Computed values

Compound, System, Theory, Remark, Result
beta-Si3N4, "Mg_Si defect, charge 0, spin 1, about Cs symmetry, nucleus: Si with 4 N at 1.72 to 1.74 Å, 1.74 Å from the atom with the most spin", DFT-HSE06, the isotropic part lacks core polarization, ²⁹Si a_iso 14.3 MHz; anisotropic part b of the silicon-29 hyperfine interaction (where A∥ = a + 2b) -0.17 MHz
a-SiO2 with an OH site density of 4.1 sites/nm², "H2O adsorbed on a full inhibitor layer of trimethoxy(propyl)silane (bound by Si(nPr)(OMe)3 + H* → SiC5H13O2* + CH4O; 2.8 per nm²), 1.45 nm² supercell, gas pressure 10 Pa", transition-state theory on r2SCAN+rVV10, this method missed its lab check on layers' densities and losses; one patch of a glass that a learned potential made; the slab has a lower form, "base-10 logarithm of the equilibrium fractional coverage of the intact adsorbate at 250 °C, without reactions -7.9"